First-principles data

According to r²SCAN, Nb3Ir intermetallic (Pm-3n) (remark: doubtful: the average over energy may be far from the value at the Fermi level itself, and can even change the other way) has a density of states within about 0.4 eV of the Fermi energy of 0.680 states/eV per atom. At the AM05 level, YRuGa3 (Pm-3m) shows a density of states within about 0.4 eV of the Fermi energy of 0.430 states/eV per atom. According to GGA-PBEsol, the Pd_Cu defect in Ag2CuSn intermetallic (P4/mmm) (1 in every 8 substituted) has a density of states within about 0.4 eV of the Fermi energy of 0.302 states/eV per atom. According to GGA-PBEsol, the Sn_Ga defect in Ba2RuIrGa6 intermetallic (Fm-3m) (1 in every 24 substituted) has a density of states within about 0.4 eV of the Fermi energy of 0.380 states/eV per atom. At the GGA-PBEsol level, Cl substituting for Te (site 3 of 6) in a sheet of SnSb3Te6 (1 in 12) shows a density of states within about 0.4 eV of the Fermi energy of 0.314 states/eV per atom. According to GGA-PBEsol, the Ni_Co defect (site 7 of 7) in Co7Cu3 intermetallic (P3m1) (14.3% Ni doping) has a density of states within about 0.4 eV of the Fermi energy of 0.859 states/eV per atom, an electron spin polarization in an energy window around E_F of -56.50 %, a cell spin magnetic moment of 10.29 μ_B and a largest atomic spin magnetic moment of 1.687 μ_B. At the GGA-PBEsol level, the Si_Ga defect in ZrCu2Ga intermetallic (Fm-3m) (1 in every 8 substituted) shows a density of states within about 0.4 eV of the Fermi energy of 0.307 states/eV per atom. According to BEEF-vdW, Y8TeSeS6 (Immm) has a density of states within about 0.4 eV of the Fermi energy of 0.385 states/eV per atom and an excess enthalpy over a mechanical mixture of Cmmm Y4SeS3 and Cmmm Y4TeS3 of 1.895 meV atom⁻¹. At the HSE06 level, the Si_Al defect in SrGa3Al4 intermetallic (P4/mmm) (1 in every 16 substituted) shows a density of states within about 0.4 eV of the Fermi energy of 0.227 states/eV per atom. At the r²SCAN+SOC level, the Hf_Zr defect in Zr2V3Ir intermetallic (P63/mmc) (8.33% Hf doping) shows a density of states within about 0.4 eV of the Fermi energy of 0.934 states/eV per atom. At the GGA-PBEsol level, CrRh2Co (I4/mmm) (remark: doubtful) shows a density of states within about 0.4 eV of the Fermi energy of 1.252 states/eV per atom, an electron spin polarization in an energy window around E_F of -24.10 % and a largest atomic spin magnetic moment of 1.329 μ_B. At the r²SCAN+D3(BJ)-ATM level, the Lu_Ba defect in double perovskite ReCdBa2O6 (1 in every 8 substituted) shows a density of states within about 0.4 eV of the Fermi energy of 0.332 states/eV per atom, an electron spin polarization in an energy window around E_F of 96.65 %, a cell spin magnetic moment of 5 μ_B and a largest atomic spin magnetic moment of 0.675 μ_B.